Computed values

formula; symmetry; method; remark; average volume per atom [A^3/atom]
Ir5V3; No. 38; GGA-PBEsol; -; 13.5
MoWTa; No. 42; MACE-MPA-0 (machine-learned potential); -; 16.6
YLaO2Te; No. 107; GGA-PBEsol; -; 20.1
AgCoZr4; No. 124; EAM (force field); -; 19.9
CoV2BaO8; No. 147; GGA-PBEsol; doubtful; 13.5
Tl3Sr; No. 221; GGA-PBEsol; -; 28.9
Zr5Ti3Cd4Au4; Pm; r²SCAN; -; 19.8
AuSb; No. 166; GGA-PBEsol; -; 23.0